[DD-PBE0 on HSE06 geometries] α-Al₂O₃ (#167), (Hf_Al–Si_Al) defect complex, charge -1, spin 1/2, about C3 symmetry, nucleus: Hf with 6 O at 1.99 to 2.22 Å, part of the defect, 2.66 Å from the atom with the most spin (remark: this charge is never the stable one): net spin on the atom (in its Voronoi cell) = 0.042 electrons
[PBEsol on HSE06 geometries] m-HfO₂, (Sc_Hf–Ti_Hf) defect complex, charge 0, spin 1/2, about C1 symmetry, nucleus: Ti with 7 O at 1.82 to 2.36 Å, part of the defect, 4.23 Å from the atom with the most spin (remark: a lower, rearranged state exists): net spin on the atom (in its Voronoi cell) = -0.003 electrons
[r2SCAN on HSE06 geometries] zinc-blende GaAs (F-43m), Ir on Ga's site, charge 0, spin 1, about Cs symmetry, nucleus: Ga with 4 As at 2.45 to 2.49 Å, 3.99 Å from the atom with the most spin, mean of 2 alike (remark: the ground state is unsure): net spin on the atom (in its Voronoi cell) = 0.017 electrons
[PBEsol on HSE06 geometries] HfZrO4 (Pc), Sc on Hf's site next to interstitial H, polar orthorhombic phase, Hf and Zr in alternate (001) planes, charge -1, spin 1/2, about C1 symmetry, nucleus: Hf with 7 O at 2.04 to 2.28 Å and 1 H at 2.42 Å, 3.36 Å from the atom with the most spin (remark: this charge is never the stable one): net spin on the atom (in its Voronoi cell) = 0.046 electrons
[PBEsol on HSE06 geometries] diamond-cubic Ge (Fd-3m), P on Ge's site next to a vacancy of Ge, at the measured lattice, charge -2, spin 1/2, about Cs symmetry, nucleus: Ge with 4 Ge at 2.45 to 2.49 Å, 4.33 Å from the atom with the most spin, mean of 2 alike (remark: probably depends on the cell's size; sensitive to the k-mesh): net spin on the atom (in its Voronoi cell) = 0.031 electrons
[PBEsol on HSE06 geometries] zinc-blende GaP, Hf_Ga center, charge 0, spin 1/2, about D2 symmetry, nucleus: Ga with 4 P at 2.35 to 2.36 Å, 7.74 Å from the atom with the most spin, mean of 4 alike: net spin on the atom (in its Voronoi cell) = 0.003 electrons
[r2SCAN on HSE06 geometries] rutile SnO₂, (Ta_Sn–Zn_Sn) defect complex, charge +1, spin 1, about C1 symmetry, nucleus: Sn with 6 O at 2.02 to 2.19 Å, 4.93 Å from the atom with the most spin: net spin on the atom (in its Voronoi cell) = -0.007 electrons
[DD-PBE0 on HSE06 geometries] 4H-SiC (#186), Hg_Si center, 4H polytype, charge +1, spin 3/2, on the hexagonal site of Si, about C3v symmetry, nucleus: Si with 4 C at 1.86 to 1.88 Å, 1.86 Å from the atom with the most spin, mean of 3 alike, the lower in isotropic coupling's size of 2 such: net spin on the atom (in its Voronoi cell) = 0.010 electrons
[HSE06] C-type Y₂O₃, Cu_Y center, charge 0, spin 1, on the Y site with 6 O at a mean 2.28 Å, about S6 symmetry, nucleus: Y with 6 O at 2.25 to 2.32 Å, 3.44 Å from the atom with the most spin, mean of 6 alike: net spin on the atom (in its Voronoi cell) = -0.002 electrons, net s spin on the atom (in its PAW sphere) = -0.001 electrons, net d spin on the atom (in its PAW sphere) = -0.003 electrons
[DD-PBE0 on HSE06 geometries] baddeleyite (ZrO₂), Se_O center, charge -1, spin 1/2, on the O site with 3 Zr at a mean 2.09 Å, about C1 symmetry, nucleus: Zr with 6 O at 2.14 to 2.27 Å and 1 Se at 2.49 Å, with the most spin: net spin on the atom (in its Voronoi cell) = 0.374 electrons
[HSE06] tetragonal SrTiO₃ (#140), Mn_Ti center, charge 0, spin 3/2, about C1 symmetry, nucleus: Ti with 6 O at 1.87 to 2.04 Å, 3.87 Å from the atom with the most spin, mean of 3 alike (remark: some of the distortion may be the host's own; its structure isn't quite that of the measured centre): net spin on the atom (in its Voronoi cell) = 0.000 electrons, net s spin on the atom (in its PAW sphere) = -0.001 electrons, net p spin on the atom (in its PAW sphere) = -0.001 electrons
[r2SCAN on HSE06 geometries] cubic InP (#216), (Va_In–Hᵢ) defect complex, charge -1, spin 1/2, about Cs symmetry, nucleus: P with 3 In at 2.51 to 2.53 Å, 4.04 Å from the atom with the most spin, mean of 2 alike: net spin on the atom (in its Voronoi cell) = 0.028 electrons
[PBEsol on HSE06 geometries] Si-I, (Au_Si–Liᵢ) defect complex, charge 0, spin 1, about C3v symmetry, nucleus: Si with 4 Si at 2.35 to 2.36 Å, 3.84 Å from the atom with the most spin, mean of 6 alike (remark: the ground state is unsure): net spin on the atom (in its Voronoi cell) = 0.037 electrons
[r2SCAN on HSE06 geometries] wurtzite AlN (P63mc), S on N's site next to Ti on Al's site, charge 0, spin 1, about C3v symmetry, nucleus: Ti with 4 N at 2.04 to 2.42 Å and 1 S at 2.35 Å, part of the defect and with the most spin: net spin on the atom (in its Voronoi cell) = 1.432 electrons
[r2SCAN on HSE06 geometries] MgO (#225), Au_Mg center, charge 0, spin 1/2, about D4h symmetry, nucleus: Au with 6 O at 2.19 to 2.37 Å, part of the defect and with the most spin: net spin on the atom (in its Voronoi cell) = 0.518 electrons
[DD-PBE0 on HSE06 geometries] zinc-blende Si₀.₅Ge₀.₅ (#216), (Ga_Si–Va_Si) defect complex, an ordered alloy, charge 0, spin 1/2, about C1 symmetry, nucleus: Si with 4 Ge at 2.38 to 2.40 Å, 2.4 Å from the atom with the most spin: net spin on the atom (in its Voronoi cell) = 0.039 electrons
[r2SCAN on HSE06 geometries] hexagonal La₂O₃ (#164), (N_O–Si_La) defect complex, charge +1, spin 1/2, on the O site with 6 La at a mean 2.73 Å, about Cs symmetry, nucleus: La with 6 O at 2.39 to 2.73 Å and 1 N at 2.41 Å, 2.41 Å from the atom with the most spin (remark: this charge is never the stable one): net spin on the atom (in its Voronoi cell) = 0.062 electrons
[PBEsol on HSE06 geometries] beta-Si₃N₄ (#176), Hg_Si center, charge 0, spin 1, about Cs symmetry, nucleus: Si with 4 N at 1.71 to 1.73 Å, 1.73 Å from the atom with the most spin: net spin on the atom (in its Voronoi cell) = 0.008 electrons
[r2SCAN on HSE06 geometries] rutile (TiO₂), Ni_Ti center, charge -2, spin 1, about D2h symmetry, nucleus: Ni with 6 O at 2.04 to 2.05 Å, part of the defect and with the most spin: net spin on the atom (in its Voronoi cell) = 1.645 electrons
[r2SCAN on HSE06 geometries] quartz (SiO₂) (#154), (P_Si–S_O) defect complex, charge 0, spin 1/2, about C1 symmetry, nucleus: Si with 4 O at 1.61 to 1.63 Å, 3.09 Å from the atom with the most spin (remark: this charge is never the stable one): net spin on the atom (in its Voronoi cell) = 0.004 electrons
[DD-PBE0 on HSE06 geometries] HfSiO₄ (#141), (B_Si–Va_O) defect complex, charge +2, spin 1/2, about Cs symmetry, nucleus: Si with 4 O at 1.62 to 1.63 Å, 3.34 Å from the atom with the most spin, mean of 2 alike: net spin on the atom (in its Voronoi cell) = -0.001 electrons
[HSE06] ZrSiO₄ (#141), (P_Si–Va_Zr) defect complex, charge 0, spin 1/2, about C1 symmetry, nucleus: Si with 4 O at 1.63 Å, 3.46 Å from the atom with the most spin (remark: this charge is never the stable one): net spin on the atom (in its Voronoi cell) = 0.000 electrons